First-principles data

r²SCAN run on amorphous oxide with a metal composition of In:Ga:Zn = 3:1:1, O atom (bonded to 4 In at 2.16 to 2.35 Å), quenched sample no. 8, free of defects (remark: such values missed their lab check; a learned potential made the glass) finished: ¹⁷O quadrupole coupling C_Q (eQV_zz/h) = 3.26 MHz, asymmetry ηQ of the quadrupole coupling tensor = 0.36
LAK on r2SCAN geometries run on amorphous oxide with a metal composition of In:Ga:Zn = 1:1:4, O atom (bonded to 1 Ga and 2 Zn; 2.65 Å from the defect) at an O vacancy holding one H (charge +1; as H on metal; the missing O was bonded to 2 In and 2 Zn; nearest metals In at 1.9 Å, Zn at 2.0 Å, Zn at 2.2 Å, In at 3.0 Å and Ga at 3.0 Å) (remark: such values missed their lab check; a learned potential made the glass) finished: ¹⁷O quadrupole coupling C_Q (eQV_zz/h) = 4.02 MHz
r²SCAN run on amorphous In-Ga mixed oxide with a molar In-to-Ga ratio of 1:5, O atom (bonded to 3 Ga; 2.91 Å from the defect) at an O vacancy (charge +2; the missing O was bonded to 1 In and 2 Ga; nearest metals Ga at 2.4 Å, Ga at 2.6 Å, In at 2.6 Å, In at 3.0 Å and Ga at 3.1 Å) (remark: such values missed their lab check; a learned potential made the glass; includes a lasting rearrangement of the glass) finished: ¹⁷O quadrupole coupling C_Q (eQV_zz/h) = 6.17 MHz, asymmetry ηQ of the quadrupole coupling tensor = 0.15
HSE06 on r2SCAN geometries run on amorphous oxide with a metal composition of In:Ga:Zn = 3:1:2, O atom (bonded to 3 In and 1 Zn; 3.23 Å from the defect) at an O vacancy with one H 4.4 Å away (charge -1; as H on metal; the missing O was bonded to 3 In; the metals nearest to the vacant site are In at 1.5 Å, In at 2.2 Å, Ga at 2.5 Å, In at 2.7 Å and In at 3.5 Å) (remark: such values missed their lab check; a learned potential made the glass; it may ionize in a larger cell; metals trap two of the electrons, and in HSE06 such forms are almost never as stable as charge +1; includes a lasting rearrangement of the glass) finished: ¹⁷O quadrupole coupling C_Q (eQV_zz/h) = 2.36 MHz
r²SCAN run on amorphous oxide with a metal composition of In:Ga:Zn = 4:1:1, O atom (bonded to 1 In, 1 Ga and 1 Zn at 1.82 to 2.11 Å), quenched sample no. 5, free of defects (remark: such values missed their lab check; a learned potential made the glass) finished: ¹⁷O quadrupole coupling C_Q (eQV_zz/h) = 4.81 MHz, asymmetry ηQ of the quadrupole coupling tensor = 0.45
LAK on r2SCAN geometries run on amorphous In-Ga mixed oxide with a molar In-to-Ga ratio of 2:1, O atom (bonded to 1 In and 2 Ga; 2.68 Å from the defect) at interstitial H (charge -1; as H on metal; nearest metals Ga at 1.6 Å, In at 2.3 Å, In at 2.9 Å, In at 3.5 Å and In at 3.6 Å) (remark: such values missed their lab check; a learned potential made the glass; usually not the lowest form at this charge; includes a lasting rearrangement of the glass) finished: ¹⁷O quadrupole coupling C_Q (eQV_zz/h) = 4.30 MHz
LAK on r2SCAN geometries run on amorphous oxide with a metal composition of In:Ga:Zn = 1:1:2, O atom (bonded to 1 In, 1 Ga and 2 Zn; 2.76 Å from the defect) at an O vacancy with one H 2.4 Å away (charge -1; as H on metal; the missing O was bonded to 1 In, 1 Ga and 2 Zn; the metals nearest to the vacant site are Zn at 1.5 Å, Zn at 1.6 Å, In at 2.0 Å, Ga at 3.0 Å and Ga at 3.6 Å) (remark: such values missed their lab check; a learned potential made the glass; it may ionize in a larger cell; metals trap two of the electrons, and in HSE06 such forms are almost never as stable as charge +1; includes a lasting rearrangement of the glass) finished: ¹⁷O quadrupole coupling C_Q (eQV_zz/h) = 3.04 MHz
r²SCAN run on amorphous In-Ga-Zn oxide (In:Ga:Zn = 1:2:1), O atom (bonded to 1 In and 2 Ga; 3.64 Å from the defect) at interstitial H (charge +1; as a hydroxyl; nearest metals Ga at 2.4 Å, Ga at 2.8 Å, Ga at 2.8 Å, Zn at 2.8 Å and Ga at 2.9 Å) (remark: such values missed their lab check; a learned potential made the glass; includes a lasting rearrangement of the glass) finished: ¹⁷O quadrupole coupling C_Q (eQV_zz/h) = 5.00 MHz, asymmetry ηQ of the quadrupole coupling tensor = 0.37
LAK on r2SCAN geometries run on amorphous In-Zn mixed oxide with a molar In-to-Zn ratio of 1:3, O atom (neighbours Zn at 1.87 Å (which has 4 O), Zn at 1.88 Å (4 O), Zn at 1.93 Å (4 O); 2.94 Å from the defect) at an O vacancy (charge 0; the missing O was bonded to 2 In and 1 Zn; nearest metals In at 2.0 Å, In at 2.1 Å, Zn at 2.6 Å, Zn at 2.8 Å and Zn at 3.4 Å) (remark: such values missed their lab check; a learned potential made the glass; it may ionize in a larger cell) finished: ¹⁷O quadrupole coupling C_Q (eQV_zz/h) = 3.27 MHz, asymmetry ηQ of the quadrupole coupling tensor = 0.81
HSE06 on r2SCAN geometries run on amorphous oxide with a metal composition of In:Ga:Zn = 5:1:6, O atom (bonded to 1 In, 1 Ga and 1 Zn at 1.85 to 2.14 Å), quenched sample no. 7, free of defects (remark: such values missed their lab check; a learned potential made the glass) finished: ¹⁷O quadrupole coupling C_Q (eQV_zz/h) = 4.61 MHz
LAK on r2SCAN geometries run on amorphous oxide with a metal composition of In:Ga:Zn = 3:2:1, O atom (bonded to 2 In and 1 Ga; 3.43 Å from the defect) at an O vacancy holding one H (charge -1; as H on metal; the missing O was bonded to 2 In and 1 Ga; nearest metals Ga at 1.9 Å, In at 2.3 Å, In at 2.3 Å, In at 3.3 Å and In at 3.5 Å) (remark: such values missed their lab check; a learned potential made the glass; it may ionize in a larger cell; metals trap two of the electrons, and in HSE06 such forms are almost never as stable as charge +1) finished: ¹⁷O quadrupole coupling C_Q (eQV_zz/h) = 4.44 MHz
HSE06 on r2SCAN geometries run on amorphous Ga-Zn mixed oxide with a molar Ga-to-Zn ratio of 2:1, O atom (bonded to 1 Ga and 2 Zn; 2.95 Å from the defect) at an O vacancy (charge +2; the missing O was bonded to 2 Ga and 2 Zn; nearest metals Ga at 2.2 Å, Zn at 2.4 Å, Ga at 2.4 Å, Zn at 2.7 Å and Zn at 2.8 Å) (remark: such values missed their lab check; a learned potential made the glass) finished: ¹⁷O quadrupole coupling C_Q (eQV_zz/h) = 4.43 MHz
LAK on r2SCAN geometries run on amorphous oxide with a metal composition of In:Ga:Zn = 5:1:3, O atom (bonded to 3 In; 2.79 Å from the defect) at two interstitial H from a split H2 (charge 0; as one H on metal and a hydroxyl; the metals nearest to either H are Zn at 1.7 Å, Zn at 2.0 Å, In at 2.5 Å, In at 2.6 Å and In at 2.6 Å) (remark: such values missed their lab check; a learned potential made the glass) finished: ¹⁷O quadrupole coupling C_Q (eQV_zz/h) = 4.72 MHz
HSE06 on r2SCAN geometries run on amorphous In-Ga mixed oxide with a molar In-to-Ga ratio of 3:1, O atom (bonded to 3 In; to 3 In and 1 Ga without the defect; 3.95 Å from the defect) at an O vacancy (charge +2; the missing O was bonded to 3 In and 1 Ga; nearest metals In at 2.1 Å, In at 2.2 Å, In at 2.6 Å, Ga at 2.6 Å and In at 3.6 Å) (remark: such values missed their lab check; a learned potential made the glass) finished: ¹⁷O quadrupole coupling C_Q (eQV_zz/h) = 4.11 MHz
r²SCAN run on amorphous Ga-Zn mixed oxide with a molar Ga-to-Zn ratio of 1:5, O atom (bonded to 1 Ga and 2 Zn; 3.04 Å from the defect) at interstitial H (charge -1; as H on metal; nearest metals Zn at 1.6 Å, Zn at 1.7 Å, Zn at 2.5 Å, Zn at 3.0 Å and Ga at 3.0 Å) (remark: such values missed their lab check; a learned potential made the glass; usually not the lowest form at this charge; includes a lasting rearrangement of the glass) finished: ¹⁷O quadrupole coupling C_Q (eQV_zz/h) = 4.41 MHz, asymmetry ηQ of the quadrupole coupling tensor = 0.45
LAK on r2SCAN geometries run on amorphous In-Zn mixed oxide with a molar In-to-Zn ratio of 1:2, O atom (bonded to 1 In and 3 Zn; 3.40 Å from the defect) at an O vacancy (charge +2; the missing O was bonded to 2 In and 2 Zn; nearest metals Zn at 2.2 Å, Zn at 2.7 Å, In at 2.8 Å, In at 3.0 Å and Zn at 3.1 Å) (remark: such values missed their lab check; a learned potential made the glass) finished: ¹⁷O quadrupole coupling C_Q (eQV_zz/h) = -2.82 MHz
HSE06 on r2SCAN geometries run on amorphous In-Zn oxide (In:Zn = 2:1), O atom (bonded to 3 In at 2.02 to 2.12 Å), defect-free, quenched sample 5 (remark: such values missed their lab check; a learned potential made the glass) finished: ¹⁷O quadrupole coupling C_Q (eQV_zz/h) = 4.92 MHz
LAK on r2SCAN geometries run on amorphous In-Zn oxide (In:Zn = 5:1), O atom (bonded to 4 In; 2.64 Å from the defect) at interstitial H (charge -1; as H on metal; nearest metals In at 1.8 Å, In at 2.3 Å, In at 2.5 Å, In at 3.1 Å and In at 3.1 Å) (remark: such values missed their lab check; a learned potential made the glass; usually not the lowest form at this charge; includes a lasting rearrangement of the glass; the sign means little, as η is near 1) finished: ¹⁷O quadrupole coupling C_Q (eQV_zz/h) = 1.15 MHz
r²SCAN run on amorphous Ga-Zn oxide (Ga:Zn = 1:1), O atom (bonded to 2 Ga and 1 Zn; 3.69 Å from the defect) at interstitial H (charge -1; as H on metal; nearest metals Zn at 1.6 Å, Ga at 1.8 Å, Zn at 2.4 Å, Ga at 3.0 Å and Zn at 3.1 Å) (remark: such values missed their lab check; a learned potential made the glass; usually not the lowest form at this charge; the sign means little, as η is near 1) finished: ¹⁷O quadrupole coupling C_Q (eQV_zz/h) = 3.93 MHz, asymmetry ηQ of the quadrupole coupling tensor = 0.96
r²SCAN run on InGaZnO4 in a low-density amorphous state at 5.53 g/cm³, O atom (bonded to 3 In and 1 Ga; 3.29 Å from the defect) at interstitial H (charge +1; as a hydroxyl; nearest metals In at 2.5 Å, In at 2.6 Å, Ga at 2.9 Å, In at 3.2 Å and In at 3.5 Å) (remark: such values missed their lab check; a learned potential made the glass) finished: ¹⁷O quadrupole coupling C_Q (eQV_zz/h) = 2.97 MHz, asymmetry ηQ of the quadrupole coupling tensor = 0.89
LAK on r2SCAN geometries run on In2O3 in the amorphous phase, O atom (bonded to 3 In; 2.82 Å from the defect) at an O vacancy (charge 0; the missing O was bonded to 4 In; nearest metals In at 1.9 Å, In at 2.0 Å, In at 2.4 Å, In at 2.5 Å and In at 3.6 Å) (remark: such values missed their lab check; a learned potential made the glass; it may ionize in a larger cell) finished: ¹⁷O quadrupole coupling C_Q (eQV_zz/h) = 4.34 MHz
r²SCAN run on amorphous In-Ga mixed oxide with a molar In-to-Ga ratio of 1:2, O atom (bonded to 2 In and 2 Ga; 2.79 Å from the defect) at interstitial H (charge -1; as H on metal; nearest metals In at 1.8 Å, In at 1.9 Å, Ga at 2.6 Å, Ga at 3.0 Å and Ga at 3.1 Å) (remark: such values missed their lab check; a learned potential made the glass; usually not the lowest form at this charge; includes a lasting rearrangement of the glass) finished: ¹⁷O quadrupole coupling C_Q (eQV_zz/h) = -2.96 MHz, asymmetry ηQ of the quadrupole coupling tensor = 0.52
LAK on r2SCAN geometries run on amorphous In-Ga-Zn oxide (In:Ga:Zn = 2:3:1), O atom (bonded to 2 In and 1 Ga; to 2 In, 1 Ga and 1 Zn without the defect; 2.85 Å from the defect) at an O vacancy (charge 0; the missing O was bonded to 2 In, 1 Ga and 1 Zn; nearest metals Zn at 1.4 Å, In at 1.8 Å, In at 2.3 Å, Ga at 2.7 Å and Ga at 3.8 Å) (remark: such values missed their lab check; a learned potential made the glass) finished: ¹⁷O quadrupole coupling C_Q (eQV_zz/h) = 4.12 MHz
LAK on r2SCAN geometries run on amorphous In-Ga-Zn oxide (In:Ga:Zn = 1:4:1), O atom (bonded to 2 In and 1 Ga; 2.70 Å from the defect) at an O vacancy holding two H (charge 0; as two H on metals; the missing O was bonded to 3 Ga; nearest metals Ga at 2.1 Å, Ga at 2.3 Å, Ga at 2.9 Å, Zn at 3.0 Å and Ga at 3.2 Å) (remark: such values missed their lab check; a learned potential made the glass; includes a lasting rearrangement of the glass) finished: ¹⁷O quadrupole coupling C_Q (eQV_zz/h) = 4.94 MHz
HSE06 on r2SCAN geometries run on Ga2O3 in the amorphous phase, O atom (bonded to 3 Ga; 3.96 Å from the defect) at an O vacancy holding one H (charge +1; as H on metal; the missing O was bonded to 3 Ga; nearest metals Ga at 1.7 Å, Ga at 1.9 Å, Ga at 2.8 Å, Ga at 2.9 Å and Ga at 3.2 Å) (remark: such values missed their lab check; a learned potential made the glass) finished: ¹⁷O quadrupole coupling C_Q (eQV_zz/h) = 7.59 MHz
LAK on r2SCAN geometries run on amorphous In-Ga mixed oxide with a molar In-to-Ga ratio of 1:1, O atom (bonded to 4 In; 2.56 Å from the defect) at an O vacancy with one H 3.2 Å away (charge -1; as H on metal; the missing O was bonded to 1 In and 2 Ga; the metals nearest to the vacant site are In at 1.7 Å, Ga at 1.7 Å, Ga at 2.2 Å, Ga at 2.6 Å and Ga at 3.5 Å) (remark: such values missed their lab check; a learned potential made the glass; metals trap two of the electrons, and in HSE06 such forms are almost never as stable as charge +1; includes a lasting rearrangement of the glass) finished: ¹⁷O quadrupole coupling C_Q (eQV_zz/h) = -1.81 MHz
LAK on r2SCAN geometries run on amorphous oxide with a metal composition of In:Ga:Zn = 2:1:1, O atom (bonded to 1 In and 2 Zn; to 2 In and 2 Zn without the defect; 2.84 Å from the defect) at an O vacancy with one H 2.2 Å away (charge -1; as H on metal; the missing O was bonded to 1 In and 2 Ga; the metals nearest to the vacant site are Ga at 1.0 Å, Ga at 1.8 Å, In at 2.7 Å, In at 3.0 Å and Zn at 3.4 Å) (remark: such values missed their lab check; a learned potential made the glass; metals trap two of the electrons, and in HSE06 such forms are almost never as stable as charge +1) finished: ¹⁷O quadrupole coupling C_Q (eQV_zz/h) = 4.08 MHz
r²SCAN run on amorphous oxide with a metal composition of In:Ga:Zn = 2:1:3, O atom (bonded to 2 In, 1 Ga and 1 Zn at 1.82 to 2.63 Å), quenched sample no. 3, free of defects (remark: such values missed their lab check; a learned potential made the glass; the sign means little, as η is near 1) finished: ¹⁷O quadrupole coupling C_Q (eQV_zz/h) = -3.23 MHz, asymmetry ηQ of the quadrupole coupling tensor = 0.91
r²SCAN run on amorphous oxide with a metal composition of In:Ga:Zn = 1:3:2, O atom (bonded to 2 In and 1 Ga; 3.96 Å from the defect) at interstitial H (charge -1; as a hydroxyl; nearest metals Zn at 2.4 Å, Zn at 2.4 Å, Zn at 2.4 Å, Ga at 2.6 Å and In at 2.7 Å) (remark: such values missed their lab check; a learned potential made the glass; metals trap two of the electrons, and in HSE06 such forms are almost never as stable as charge +1; includes a lasting rearrangement of the glass) finished: ¹⁷O quadrupole coupling C_Q (eQV_zz/h) = 3.92 MHz, asymmetry ηQ of the quadrupole coupling tensor = 0.60
HSE06 on r2SCAN geometries run on amorphous oxide with a metal composition of In:Ga:Zn = 1:3:6, O atom (bonded to 2 Ga and 1 Zn; 3.02 Å from the defect) at an O vacancy with one H 2.3 Å away (charge -1; as H on metal; the missing O was bonded to 1 Ga and 3 Zn; the metals nearest to the vacant site are Ga at 1.5 Å, Zn at 1.7 Å, Zn at 1.7 Å, Zn at 2.6 Å and In at 3.4 Å) (remark: such values missed their lab check; a learned potential made the glass; metals trap two of the electrons, and in HSE06 such forms are almost never as stable as charge +1) finished: ¹⁷O quadrupole coupling C_Q (eQV_zz/h) = 4.79 MHz
HSE06 on r2SCAN geometries run on amorphous oxide with a metal composition of In:Ga:Zn = 10:1:1, O atom (bonded to 3 In and 1 Zn at 2.17 to 2.25 Å), quenched sample no. 5, free of defects (remark: such values missed their lab check; a learned potential made the glass) finished: ¹⁷O quadrupole coupling C_Q (eQV_zz/h) = 4.00 MHz
r²SCAN run on amorphous Ga-Zn oxide (Ga:Zn = 5:1), O atom (bonded to 2 Ga and 1 Zn; 3.41 Å from the defect) at an O vacancy (charge 0; the missing O was bonded to 2 Ga and 1 Zn; nearest metals Ga at 1.6 Å, Ga at 1.6 Å, Zn at 2.3 Å, Ga at 2.9 Å and Ga at 3.2 Å) (remark: such values missed their lab check; a learned potential made the glass) finished: ¹⁷O quadrupole coupling C_Q (eQV_zz/h) = 5.98 MHz, asymmetry ηQ of the quadrupole coupling tensor = 0.17